Computed values

Pd6 Sn4 Sr1 (space group P-6m2) was studied in r2SCAN, where its interband contribution to ε_2 at 0.5 eV equals 82, its interband contribution to ε_2 at 0.75 eV equals 57, its interband contribution to ε_2 at 1 eV equals 48, its interband contribution to ε_2 at 1.25 eV equals 29, its interband contribution to ε_2 at 1.5 eV equals 14 and its interband contribution to ε_2 at 2 eV equals 14. Within r2SCAN, Ti3NiRu2 (space group P4/mmm) is found to have an interband contribution to ε_2 at 0.5 eV of 62, an interband contribution to ε_2 at 0.75 eV of 36, an interband contribution to ε_2 at 1 eV of 25, an interband contribution to ε_2 at 1.25 eV of 24, an interband contribution to ε_2 at 1.5 eV of 24 and an interband contribution to ε_2 at 2 eV of 27. Ge2 Pd8 Pt1 (space group C2/m) was studied in r2SCAN, where its interband contribution to ε_2 at 3 eV equals 11 and its interband contribution to ε_2 at 5 eV equals 5.9. Within r2SCAN, Ag2 Pd2 Y3 (space group Cmmm) is found to have an interband contribution to ε_2 at 3 eV of 9.5 and an interband contribution to ε_2 at 5 eV of 5.9. Al4 Au7 Y3 (space group C2/m) was studied in r2SCAN, where its interband contribution to ε_2 at 0.5 eV equals 83, its interband contribution to ε_2 at 0.75 eV equals 57, its interband contribution to ε_2 at 1 eV equals 41, its interband contribution to ε_2 at 1.25 eV equals 31, its interband contribution to ε_2 at 1.5 eV equals 25 and its interband contribution to ε_2 at 2 eV equals 17. HfCu8In3 (space group R3m) was studied in r2SCAN, where its interband contribution to ε_2 at 3 eV equals 15 and its interband contribution to ε_2 at 5 eV equals 7.6. Ni1 Pd2 Pt1 (space group C2/m) was studied in r2SCAN, where its interband contribution to ε_2 at 0.5 eV equals 110, its interband contribution to ε_2 at 0.75 eV equals 91, its interband contribution to ε_2 at 1 eV equals 54, its interband contribution to ε_2 at 1.25 eV equals 40, its interband contribution to ε_2 at 1.5 eV equals 32 and its interband contribution to ε_2 at 2 eV equals 22. Within r2SCAN, Ag1 Au1 Pt1 Y1 (space group F-43m) is found to have an interband contribution to ε_2 at 3 eV of 9.0 and an interband contribution to ε_2 at 5 eV of 6.5. LaCuSi3 (space group I4mm) was studied in r2SCAN, where its interband contribution to ε_2 at 3 eV equals 19 and its interband contribution to ε_2 at 5 eV equals 7.6. Within r2SCAN+rVV10, Au1 In4 S3 (space group Pmmn) is found to have an interband contribution to ε_2 at 0.5 eV of 26, an interband contribution to ε_2 at 0.75 eV of 23, an interband contribution to ε_2 at 1 eV of 22, an interband contribution to ε_2 at 1.25 eV of 12, an interband contribution to ε_2 at 1.5 eV of 8.3 and an interband contribution to ε_2 at 2 eV of 9.7. Mg1 Pd5 Si2 (space group Immm) was studied in r2SCAN, where its interband contribution to ε_2 at 0.5 eV equals 50, its interband contribution to ε_2 at 0.75 eV equals 41, its interband contribution to ε_2 at 1 eV equals 35, its interband contribution to ε_2 at 1.25 eV equals 36, its interband contribution to ε_2 at 1.5 eV equals 29 and its interband contribution to ε_2 at 2 eV equals 17. Within r2SCAN, La1 Mg1 Pd1 (space group P-62m) is found to have an interband contribution to ε_2 at 3 eV of 8.5 and an interband contribution to ε_2 at 5 eV of 5.5.